DFT results

[DFT-PBEsol] TaRuCoGa (F4̄3m, cubic), Co_{Ga}⁰ center, 32-atom simulation cell (remark: doubtful): average outward displacement of the defect's nearest neighbors = 0.036 Å, displacement d_max of the most displaced host atom = 0.060 Å
[DFT-r2SCAN] V₂Ru₃Fe₃ (R3m, rhombohedral), Os_{Fe} center (next to 1 Fe, 7 Ru and 6 V), 1 out of 12 (remark: doubtful): ΔE_sub = 1.70 eV
[HISS] Ca₄AlGa₃As₄O₄ (Cm, monoclinic): electron effective mass = 0.29 m0
[r2SCAN+SOC] HfNb₂Si₂ (P4/mbm, tetragonal), (100) face, 10.2-Å-thick slab: surface energy = 2.77 J m⁻²
[DFT (LDA)] BiInMn2O6 (R3), Co substituting for Mn (site 1 of 2), 1 in 8: computed HOMO-LUMO energy gap ΔEHL = 0.000 eV
[PET-MAD-S 1.6 (machine-learned potential)] Ta₃Ge₂ (P4/mbm, tetragonal), (100) face, 3.4-Å-thick slab: surface energy = 2.43 J m⁻²
[HSE06+D3(BJ)] AgBrCl (P2₁/m, monoclinic) (remark: doubtful: it includes the strain energy of another functional's geometry): formation energy per atom = -0.33 eV/atom
[HSE03] Ni₈Cu₃ (C2/m, monoclinic): largest on-site spin moment = 0.925 μ_B
[MS0] BeZnTe₂ (Pmn2₁, orthorhombic), As_{Te} center (next to 1 Be and 3 Zn), 1 out of 16: computed widest gap in the density of states around EF = 2.101 eV, computed HOMO-LUMO energy gap ΔEHL = 0.000 eV
[DFT-r2SCAN] YSc₂Cu (Cmcm, orthorhombic): a = 4.655 Å, b-axis lattice constant = 11.05 Å, lattice constant c = 7.212 Å
[r2SCAN+rVV10] Ti₂Co₃NiSiGe₃ (P1, triclinic): mean atomic volume = 13.3 A^3/atom
[DFT-HSE06] Pd₉Cu₂Bi (P4/mmm, tetragonal): density of states N(E) averaged over approximately EF ± 0.4 eV = 0.541 states/eV per atom
[HISS] Sc3RuAl3Sn2 (P-62m), (10-10) surface, 18.0 Å film: density of states N(E) averaged over approximately EF ± 0.2 eV = 0.176 states/eV per atom
[DFT-r2SCAN] Cu3SbS4 (Pmn21), As substituting for S (site 2 of 3), 1 in 16: density of states N(E) averaged over approximately EF ± 0.4 eV = 0.292 states/eV per atom
[PET-MAD-S 1.6 (machine-learned potential)] Sc3AsS (P21/m): θD^el = 452.4 K
[DFT-r2SCAN] ZnLaSn (I4/mmm): VRH shear modulus G = 32.79 GPa, E_Hill = 82.73 GPa, ν_VRH = 0.261, polycrystalline longitudinal elastic wave velocity vl = 3.876 km/s, speed of sound (shear waves, polycrystal) = 2.203 km/s, θD^el = 244.7 K
[HSE12] MoNiAu₂ (P4mm, tetragonal), (110) face, 7.8-Å-thick slab (remark: doubtful: it includes the strain energy of another functional's geometry): surface energy = 1.49 J m⁻²
[r2SCAN+D3(BJ)] h-GaTe, S_{Te} center, 1 out of 16: ΔE_sub = -0.50 eV
[DFT-r2SCAN] B2 Cr1 Ga1 O6 (#148), zinc on the boron site, substitution level 1/8: a = 4.639 Å, lattice constant c = 14.19 Å, avg. dopant–NN distance (3 neighbors) = 1.853 Å, lattice volume change on a per-atom basis = 1.998 %
[DFT-PBEsol] Mn₃SnN (Cmcm, orthorhombic): a = 2.975 Å, b-axis lattice constant = 10.52 Å, lattice constant c = 7.723 Å, mass per unit volume = 8.181 g cm⁻³, mean NN distance = 2.065 Å, mean separation ⟨d⟩ between nitrogen and its 6 closest neighbors = 1.936 Å
[BEEF-vdW] SrLaAgSTe₂ (Cmcm, orthorhombic), (010) face, 21.6-Å-thick slab: VBM depth below vacuum = 4.18 eV
[r2SCAN+D3(BJ)] Hf₂S₃Se (P2₁/m, monoclinic), 2D sheet, 1-layer: conduction band minimum below the vacuum level = 5.07 eV
[PET-OMAD-S (machine-learned potential)] ScPd₆PbGe (P6̄, hexagonal): speed of sound (shear waves, polycrystal) = 1.875 km/s, θD^el = 249.2 K
[PBEsol+SOC] FePd₂Au (P4/mmm, tetragonal), (110) face, 3.9-Å-thick slab: density of states N(E) averaged over approximately EF ± 0.2 eV = 0.900 states/eV per atom, largest on-site spin moment = 3.168 μ_B, largest orbital moment magnitude on any atom = 0.057 μ_B